PW91 predicts that the (0001) surface of hexagonal LaCl3 (P63/m) (6.6 Å film) (remark: doubtful: it includes the strain energy of another functional's geometry) has a surface energy γ of 0.35 J/m^2.
DFT-LDA gives the (001) surface plane of Ge1 Si1 W1 (#63) (4.6 Å film) a surface energy γ of 2.20 J/m^2.
GGA-PBEsol gives the (010) surface plane of hafnium zirconate (#11) (7.2 Å film) (remark: doubtful: it includes the strain energy of another functional's geometry) a surface energy γ of 1.10 J/m^2.
DFT-LDA predicts that the (010) surface plane of Ge1 O4 Ti1 (#65) (9.6 Å film) (remark: doubtful: it includes the strain energy of another functional's geometry) has a surface energy γ of 1.42 J/m^2.
GGA-PBEsol predicts that the (10-10) surface of hexagonal InGaO3 (P63/mmc) (11.5 Å film) has a surface energy γ of 1.04 J/m^2.
revPBE gives the (100) surface of Pb4SnSeTe4 (Imm2) (6.9 Å film) (remark: doubtful: it includes the strain energy of another functional's geometry) a surface energy γ of 0.37 J/m^2.
MACE-MPA-0 (machine-learned potential) gives the (100) surface of TiMn2Sn (Ama2) (6.6 Å film) a surface energy γ of 1.26 J/m^2.
PET-OMAD-S (machine-learned potential) predicts that the (11-20) surface of Ca2N (R-3m) (7.1 Å film) has a surface energy γ of 0.62 J/m^2.
r2SCAN meta-GGA predicts that the (11-20) surface plane of Mo1 N2 Ti1 (#187) (5.2 Å film) (remark: doubtful: it includes the strain energy of another functional's geometry) has a surface energy γ of 1.55 J/m^2.
GGA-PBE gives the (010) surface plane of Ge3 S2 Se1 Sn3 Te3 (#8) (12.4 Å film) (remark: doubtful: it includes the strain energy of another functional's geometry) a surface energy γ of 0.17 J/m^2.
GGA-PBEsol predicts that the (001) surface plane of rock-salt titanium(III) nitride (#225) (14.9 Å film) (remark: doubtful: it includes the strain energy of another functional's geometry) has a surface energy γ of 1.59 J/m^2.
DFT-LDA predicts that the (11-20) surface plane of Al5 As1 P4 (#160) (7.8 Å film) has a surface energy γ of 1.02 J/m^2.
GGA-PBEsol gives the (10-10) surface plane of Ga1 Pt1 Y1 (#189) (18.9 Å film) a surface energy γ of 1.65 J/m^2.
optB86b-vdW predicts that the (110) surface of LiIrGa2 (Fm-3m) (8.5 Å film) (remark: doubtful: it includes the strain energy of another functional's geometry) has a surface energy γ of 1.17 J/m^2.
GGA-PBEsol gives the (0001) surface plane of β-trigermanium tetranitride (4.6 Å film) a surface energy γ of 2.23 J/m^2.
GGA-PBEsol predicts that the (001) surface plane of Au1 Ni2 Sn1 (#63) (6.5 Å film) has a surface energy γ of 1.27 J/m^2.
GGA-PBEsol predicts that the (100) surface plane of Cd5 S2 Se2 Te1 (#44) (4.3 Å film) has a surface energy γ of 0.29 J/m^2.
PET-OMAD-S (machine-learned potential) gives the (10-10) surface of TaN (P63/mmc) (10.1 Å film) a surface energy γ of 1.96 J/m^2.
GGA-PBEsol predicts that the (111) surface plane of palladium (#225) (8.9 Å film) has a surface energy γ of 1.71 J/m^2. In experiments on Pd (fcc, Fm-3m), the mean surface energy is 2.1 J/m².
PET-OMAD-S (machine-learned potential) predicts that the (110) surface plane of Ba1 Mg2 N2 (#10) (10.7 Å film) has a surface energy γ of -0.17 J/m^2.
BLYP predicts that the (110) surface plane of Ag1 Ni2 Sn1 (#225) (8.6 Å film) (remark: doubtful: it includes the strain energy of another functional's geometry) has a surface energy γ of 0.44 J/m^2.
r2SCAN+rVV10 predicts that the (010) surface plane of Ge1 Mo1 Si1 (#43) (6.6 Å film) (remark: doubtful: it includes the strain energy of another functional's geometry) has a surface energy γ of 1.88 J/m^2.
optB86b-vdW predicts that the (110) surface of FeAl (Pm-3m) (6.1 Å film) (remark: doubtful: it includes the strain energy of another functional's geometry) has a surface energy γ of 2.42 J/m^2.
GGA-PBE predicts that the (001) surface plane of FeSi-type chromium monosilicide (9.1 Å film) (remark: doubtful: it includes the strain energy of another functional's geometry) has a surface energy γ of 2.34 J/m^2.